gaseous Sc(NMe2)3, name: tris(dimethylamido)scandium
functional: ωB97X-D3(BJ)
Sc-N distance (center to ligand): 2.002 Å
N-Sc-N angle: 120 degrees